Calculated properties

rev-vdW-DF2 predicts that the band of the Si-O stretch of O bonded to La and Si (the higher in wavenumber of 2 such; one mode per cell) at the reacting site before the step La-O-H* + HfCl4 → La-O-HfCl3* + HCl (earlier: LaCp3 binds at O-H and loses Cp as CpH, then H2O replaces the grafted group's Cp with OH, releasing CpH (twice)) on α-cristobalite SiO2(101) with 4.9 single silanols per nm² (1.6 nm² cell) (remark: such values missed their lab check in r2SCAN+rVV10; other bonds also changed, which the equation doesn't show) has a harmonic wavenumber of 1051 cm-1.

r²SCAN gives TiAl (space group P4/mmm) (L10 structure, in hydrostatic tension) (remark: run without spin, though a magnetic state lies lower at the highest stress) a volume change (at 12% mean linear strain) of 40.5 %, a volume change (at 14% mean linear strain) of 48.1 %, a volume change (at 16% mean linear strain) of 56.1 %, a volume change (at 18% mean linear strain) of 64.3 % and a volume change (at 20% mean linear strain) of 72.8 %.

ωB97X-D3(BJ) predicts that an intermediate of the gas-phase ligand exchange Ir(cod)Cp + AlCl3 → Ir(cod)Cl + AlCpCl2 (singlet, with both the old and the new bonds; cod: 1,5-cyclooctadiene) has a Al-C distance (bond that the reaction forms) of 2.03 Å and a Al-C Mayer bond order (bond that the reaction forms) of 0.93.

r2SCAN+rVV10 gives the band of the symmetric Ru-C stretch of CH3 bonded to three Ru (one mode per cell) at the reacting site after the step InMe3 → InMe2* + Me* on Ru(0001) (clean) (lateral cell size 1.0 nm²) (remark: such values missed their lab check in r2SCAN+rVV10; the product may have lower forms) a harmonic wavenumber of 389 cm-1 and a harmonic wavenumber with D in place of H of 362 cm-1.

LAK on r2SCAN geometries gives an In atom (with a share of the trapped electrons; neighbours O at 2.22, 2.26 and 2.29 Å; H at 2.09 Å; nearest metal Zn at 2.74 Å; 2.09 Å from the defect) at an O vacancy holding one H (charge -1; as H on metal; the missing O was bonded to 1 In, 1 Ga and 1 Zn; nearest metals Ga at 1.7 Å, In at 2.2 Å, Zn at 2.4 Å, Zn at 3.1 Å and Zn at 3.2 Å) in In-Ga-Zn oxide (amorphous, 1:1:2 metal atomic ratio) (remark: such values missed their lab check, which had only other elements; a learned potential made the glass; it may ionize in a larger cell; metals trap two of the electrons, and in HSE06 such forms are almost never as stable as charge +1; the sign means little, as η is near 1) a quadrupole coupling C_Q of ¹¹⁵In of -220 MHz and a field-gradient asymmetry η of 0.84.

transition-state theory on RPBE with r2SCAN+rVV10's prefactor predicts that a lone Na ad-atom on Cu(110) (remark: the same calculation in r2SCAN+rVV10 missed its lab check on barriers) has a rate per path of hopping in the second easiest direction (25 °C) of 630000 s⁻¹, a rate per path of hopping in the second easiest direction (100 °C) of 1.3e+07 s⁻¹, a rate per path of hopping in the second easiest direction (250 °C) of 4.4e+08 s⁻¹ and a rate per path of hopping in the second easiest direction (400 °C) of 3.1e+09 s⁻¹.

r2SCAN ΔSCF on r2SCAN+rVV10 geometries predicts that an O atom (in C4H10AlO4; bonded to C and Al; accepting 2 H bonds from O) of the adsorbed product of the step O-AlMe(OiPr)* + O3 → O-AlMe(OCMe2-OOOH)* (earlier: AlMe2(OiPr) monomer binds at O-H and loses Me as CH4) on hydroxylated α-Al2O3(0001) (15.3 bridging OH/nm²) (0.73 nm⁻² coverage) (remark: its lab check passed, but had no case like this; the product may have lower forms) has a core-level O 1s binding energy (from the vacuum level of the adsorbate-free surface, calibrated to one measured line) of 535.30 eV, a core-level O 1s binding-energy shift (relative to the substrate's own line) of 1.06 eV, an initial-state part of the O 1s shift (relative to the substrate's own line) of 0.69 eV and a final-state (screening) part of the O 1s shift (relative to the substrate's own line) of 0.37 eV.

r2SCAN+rVV10 predicts that an Al atom (in C2H6Al; bonded to 2 C, and to 3 Mo of the surface) of the adsorbed product of the step AlHMe2 → AlMe2* + H* on Mo(110) (clean surface) (0.89 nm⁻² coverage) (remark: the product may have lower forms) has a shortest bond length Al-C of 1.96 Å, a longest bond length Al-C of 2.09 Å, a shortest bond length Al-Mo (to the surface) of 2.69 Å, a longest bond length Al-Mo (to the surface) of 2.79 Å and a height above the adsorbate-free surface's top heavy atom of 2.2 Å.

DD-PBE0 on HSE06 geometries predicts that a substitutional Y impurity at the Zr site next to a substitutional C impurity at the O site in monoclinic zirconium(IV) oxide (charge +2, spin 1/2, on the O site with 3 Zr at a mean 2.09 Å, about C1 symmetry, nucleus: Zr with 6 O at 2.07 to 2.24 Å and 1 C at 2.31 Å, 2.31 Å from the atom with the most spin) (remark: the isotropic part lacks core polarization) has an axial ⁹¹Zr hyperfine coupling b (A∥ = a + 2b) of -12.4 MHz.

RPBE//rev-vdW-DF2 gives the reaction SiH4* + Cl* → SiH3* + HCl* on Si-terminated CoSi2(111) precovered with 9.9 Cl per nm² (1.12 nm² cell) (remark: the surface itself rearranges; the layer rearranges into a lower form than its reference; the layer has a lower arrangement that the search missed; the barrier may be too high, as the path starts above the reactants' lowest state; the layer rearranges into a higher form than its reference, and a lower one may exist; may include a further rebuilding of the surface) an activation barrier from the separately adsorbed reactants of 3.36 eV.

DD-PBE0 on HSE06 geometries gives a substitutional Hf impurity at the Ga site next to a substitutional Fe impurity at the Ga site in monoclinic gallium sesquioxide (charge +1, spin 5/2, on the Ga site with 6 O at a mean 2.00 Å and the Ga site with 6 O at a mean 2.00 Å, about C1 symmetry, nucleus: O with 1 Ga at 1.85 Å, 1 Fe at 2.01 Å and 1 Hf at 2.01 Å, 2.01 Å from the atom with the most spin) an isotropic ¹⁷O hyperfine coupling a of -12.0 MHz, an axial ¹⁷O hyperfine coupling b (A∥ = a + 2b) of -2.22 MHz, a quadrupole coupling eQVzz/h of ¹⁷O of -3.67 MHz and a net spin on the atom (in its Voronoi cell) of 0.102 electrons.

r2SCAN on HSE06 geometries predicts that a F interstitial next to a substitutional Nb impurity at the Hf site in m-hafnium(IV) oxide (charge -2, spin 1, about C1 symmetry, nucleus: F with 3 Hf at 2.19 to 2.40 Å and 5 O at 2.28 to 2.51 Å, part of the defect, 3.26 Å from the atom with the most spin) has a net spin on the atom (in its Voronoi cell) of 0.007 electrons.

ωB97X-D3(BJ) predicts that the pre-reactive complex for gas-phase ligand exchange between Ta(CH3O)5 and Zn(C2H5)2 to form Ta(C2H5)(CH3O)4 and Zn(C2H5)(CH3O) (multiplicity: singlet) has a Zn-O distance (bond that the reaction forms) of 2.41 Å and a Zn-O Mayer bond order (bond that the reaction forms) of 0.08.

PBEsol gives the band of the bend of GeH bonded to three Ge (4 modes per cell) beside the reacting site before the step BH3(g) → BH2* + H* (at two bonded surface atoms (bare Ge and bare Ge)) on (110)-oriented germanium with hydrogen surface termination outside the reaction site (lateral cell size 1.4 nm²) (remark: not checked against measurements) an infrared intensity (per cell, field normal to the surface) of 1.9 km/mol.

r²SCAN predicts that Si-site Mo impurity at the basal 90° Shockley partial dislocation with C core in SiC (carborundum) (space group P6_3mc, hexagonal) (4H polytype, Burgers vector 1/3⟨1-100⟩, line along ⟨11-20⟩, glide plane (0001), core structure: glide set, with the single-period reconstruction, one defect per 12.3 Å of line) (remark: this method missed its lab check in Si; the clean core has a lower form, which was corrected for) has a binding energy to the dislocation (positive if they attract, Fermi level 0.51 eV above the valence band) of 1.75 eV and a binding energy to the dislocation (positive if they attract, Fermi level 2.07 eV above the valence band) of 2.29 eV.

ωB97X-D3(BJ) gives the gas-phase protolysis Al(CH3O)2Cl + CH3OH → Al(CH3O)3 + HCl a Al-Cl distance (reacting bond in the first reactant) of 2.09 Å, a Al-Cl Mayer bond order (reacting bond in the first reactant) of 1.17, a Hirshfeld charge on the Al in the first reactant of 0.67 e, a H-O distance (reacting bond in the second reactant) of 0.96 Å and a H-O Mayer bond order (reacting bond in the second reactant) of 0.98.

binary-encounter-Bethe (BEB) theory on G0W0 levels//ωB97X-D3(BJ) gives gaseous SnMe(NH2)2 (name: diamido(methyl)tin) (remark: not checked against measurements) a total electron-impact ionization cross section at 50 eV of 13.2 Å², a total electron-impact ionization cross section at 70 eV of 13.6 Å², a total electron-impact ionization cross section at 100 eV of 13.0 Å², a total electron-impact ionization cross section at 200 eV of 10.0 Å², a total electron-impact ionization cross section at 500 eV of 5.76 Å² and a total electron-impact ionization cross section at 1000 eV of 3.46 Å².

RPBE//rev-vdW-DF2 gives HCOOH* → CHOH* + O*, Rh(111), 2.5 Me-amd nm⁻² precoverage (1.57 nm² cell, Me-amd: N,N'-dimethylacetamidinate) (remark: the barrier may be too high, as the path starts above the reactants' lowest state) an activation barrier from the adsorbed reactant of 1.62 eV and a reverse activation barrier from the separately adsorbed products of 0.95 eV.

r2SCAN+rVV10 predicts that the band of the bend of OH bonded to two Zn (one mode per cell) at the reacting site before the step O-H* + TiCl4 → O-TiCl3* + HCl on amorphous InGaZnO4 with 6.9 OH per nm² (1.2 nm² cell) (remark: not checked against measurements; one small patch, and a learned potential made the glass) has an infrared intensity (per cell, field normal to the surface) of 0.6 km/mol.

r2SCAN+rVV10 predicts that the reaction Ga(HCOO)2* + F* → Ga vacancy + GaF(HCOO)2(g) at a top Ga atom (originally bonded to 6 F) on GaF3(01-12) at its sixfold site (2.01 nm² cell) (remark: not checked against measurements; a state may be metastable) has a desorption energy of the etch product of 5.65 eV.

LC-ωPBE-D3(BJ)/SMD//B3LYP-D4 gives the aqueous-phase reaction of H2O2 with the zirconium silicate model cluster Zr(OH)3–OSi(OH)3 that breaks the Zr–O bond but preserves the O–O bond (microsolvated by 3 extra waters, 1 mol/L etchant, metal binds the entering ligand first) (remark: this method missed its lab check; includes the metal's uptake of water; the metal may hold too few waters; forms with a further bridge, which can be much lower, were left out) a Gibbs energy of the third intermediate relative to the separated reactants (with the bond whole and a new group other than water on the metal, 25 °C) of -48.5 kJ/mol, a Gibbs energy of the fourth transition state relative to the separated reactants (2 H transfers, 25 °C) of -9.6 kJ/mol, a Gibbs energy of the fourth intermediate relative to the separated reactants (with the bond whole and a new group other than water on the metal, 25 °C) of -12.8 kJ/mol, a Gibbs energy of the fifth transition state relative to the separated reactants (Zr-O breaks, 25 °C) of 6.4 kJ/mol and a Gibbs energy of the product complex relative to the separated reactants (25 °C) of -15.9 kJ/mol.

PBEsol ΔSCF on r2SCAN+rVV10 geometries predicts that an O atom (bonded to N, and to Al of the surface) of intact adsorbed N2O on Al(111) (clean surface) (0.91 nm⁻² coverage) (remark: its lab check passed, but had no case like this; at best metastable, as a reacted form is lower) has a core-level O 1s binding energy (from the Fermi level, calibrated to one measured line) of 531.31 eV.

harmonic transition-state theory on r2SCAN+rVV10//rev-vdW-DF2 predicts that MoOCl4(ads) → MoOCl3(ads) + Cl(ads) on Si-terminated tetragonal MoSi2(112), CH3-precovered at 6.5 nm⁻² (simulation cell of 1.24 nm² in the surface plane) (remark: the same calculation in rev-vdW-DF2 missed its lab check on clean surfaces' barriers; the layer has a lower arrangement that the search missed; the barrier may be too high, as the path starts above the reactants' lowest state; the surface itself rearranges; the layer rearranges into a higher form than its reference, and a lower one may exist; may include a further rebuilding of the surface; any barrier to entering the layer is left out; may be too fast, as any rise to the separated fragments isn't counted) has a log10 of the reaction probability per collision from the gas (300 °C, if the layer doesn't block it) of 0.0.

rev-vdW-DF2//r2SCAN+rVV10 gives the reaction Hf(NMe2)* + F* + Ga(NMe2)3(g) → Hf(NMe2)2* + GaF(NMe2)2(g) at a top Hf atom (originally bonded to 6 F; already out on the surface, 6.3 Å from its lattice site) on fluorinated monoclinic HfO2(-111), with 18.3 F per nm² (in a rebuilt form of the surface, 1.31 nm² cell) (remark: not checked against measurements; includes a rearrangement of the surface; the surface has many rebuilt forms, and lower ones may exist; the surface is metastable, as it has a lower form) a reaction energy of the ligand's uptake of 0.28 eV.

DD-RSH-CAM predicts that a N interstitial in zircon (ZrSiO4) (remark: the guest may have taken a host atom's site; this charge state isn't settled) has a distance from the N atom to its nearest neighbour, Si (charge -3) of 1.65 Å.

ωB97M-V//r2SCAN+rVV10 predicts that the reaction Zn(hfac)* + F* + Hhfac(g) → Zn(hfac)2* + HF(g) at a top Zn atom (originally bonded to 5 F) on ZnF2 (101) surface (lateral cell area of 1.32 nm²) (remark: not checked against measurements; a state may be metastable) has a reaction energy of the ligand's uptake of -0.37 eV.

a mean-field microkinetic model on optB88-vdW//rev-vdW-DF2 (worse than guessing on published processes) gives thermal ALD of RuAl on Al/Ru-terminated RuAl(110) from Ru(tmm)(CO)3, then AlH3(N(CH3)3) (doses: 10 Pa for 2 s then 100 Pa for 10 s, with 5 s purges, tmm: trimethylenemethane) (remark: this model missed its lab check; the model has no sink for the precursor's carbon, so any that stays limits growth; the cycles deposit an excess of the co-reactant's metal, off the film's composition, with solid C favoured; the amount may depend on the film's assumed reach; the co-reactant alone keeps depositing its own metal) a net Al growth per cycle (300 °C) of 1.2e+07 atoms/nm², a net Ru growth per cycle (300 °C) of 2.9 atoms/nm², a net Al growth per cycle (400 °C) of 1.1e+07 atoms/nm² and a net Ru growth per cycle (400 °C) of 2.9 atoms/nm².

r2SCAN+rVV10 gives Hf(NMe2)4 adsorbed on bare anatase TiO2(001) (not dissociated, surface concentration 0.78E14 cm-2) (remark: the real surface's reconstruction is left out; the surface is metastable, as it has a lower form; at best metastable, as a reacted form is lower in r2SCAN+rVV10; a bond of the surface opens) a shortest bond from adsorbate Hf to surface O of 2.13 Å, a shortest bond from adsorbate N to surface Ti of 2.05 Å, a largest change in Hf-N bond length on adsorption of 0.334 Å, a largest change in C-N bond length on adsorption of 0.040 Å and a largest change in C-H bond length on adsorption of -0.011 Å.

r2SCAN+rVV10 predicts that a Si atom (in Cl3Si; bonded to 3 Cl, and to Al of the surface) of the adsorbed product of the step Si2Cl6 → SiCl3* + SiCl3* (SiCl3 = trichlorosilyl) on bare AlN(10-10) (coverage 1.08 per nm²) (remark: the product may have lower forms) has a shortest bond length Si-Cl of 2.07 Å, a longest bond length Si-Cl of 2.24 Å, a bond length Si-Al (to the surface) of 2.69 Å and a height above the adsorbate-free surface's top heavy atom of 2.5 Å.

HSE06 predicts that a substitutional S impurity at the O site next to a substitutional Cu impurity at the Zn site in wurtzite zinc monoxide (lowest-energy structure taken separately for each charge) (remark: not checked against measurements) has a lowest principal value of the elastic dipole (positive if it expands the crystal) (charge 0) of 9.0 eV, a middle principal value of the elastic dipole (positive if it expands the crystal) (charge 0) of 9.9 eV and a highest principal value of the elastic dipole (positive if it expands the crystal) (charge 0) of 12.4 eV.

optB86b-vdW predicts that a bilayer of SnSSe (Se-Sn-S from the bottom) on ZrS2 in AbC CbA stacking (sites lettered from the bottom, anions in capitals, strained to a common lattice) (remark: not checked against measurements) has an electrostatic potential step (vacuum above minus below) of -221.6 mV.

transition-state theory on RPBE with r2SCAN+rVV10's prefactor predicts that a single Pd adatom on a pseudomorphic Pd bilayer on the W(110) surface (remark: not checked against measurements; the added element's arrangement is assumed; the prefactor is assumed, and may be tenfold off) has a rate per path of exchange with a surface atom (25 °C) of 2.7e-05 s⁻¹, a rate per path of exchange with a surface atom (100 °C) of 0.071 s⁻¹, a rate per path of exchange with a surface atom (250 °C) of 560 s⁻¹ and a rate per path of exchange with a surface atom (400 °C) of 81000 s⁻¹.